Simulation summary

gas-phase reaction GaMe2(nPr) → GaMe2 + nPr by CCSD(T)//PBE0-D3(BJ) (remark: not checked against measurements) => bond dissociation energy at 298 K (as an enthalpy) 306.0 kJ mol⁻¹
normal-density SiO2 continuous random network generated by bond switching, one CH4 molecule, passing through a ring of 7 Si and 7 O at one periodic cell's bottleneck, centred 2.23 Å from the nearest atom of the undisturbed structure, closest contact 1.95 Å between H of the gas and O of the glass by r²SCAN+rVV10 (remark: not checked against measurements; the glass is a bond-switching model) => energy barrier for permeation from the gas phase to the highest saddle point on the most favourable path through the glass 1.32 eV, energy barrier for diffusion along the easiest path through the glass (highest point minus lowest-energy site) 1.53 eV, ZPE correction to the permeation barrier 0.16 eV